formula; space group; case; theory; result
GaSc2N3; Cmcm, no. 63; Cmcm ordering, 44% unlike pairs; r2SCAN meta-GGA; "density 4.409 g/cc; mean nearest-neighbour distance 2.035 Å; cell parameter a 3.551 Å; lattice parameter b 19.00 Å; c-axis lattice parameter 4.503 Å"
C6H6IP; P21/m; -2.4% uniaxial strain along [010]; r²SCAN+D3(BJ); conduction-band effective mass 1.26 m0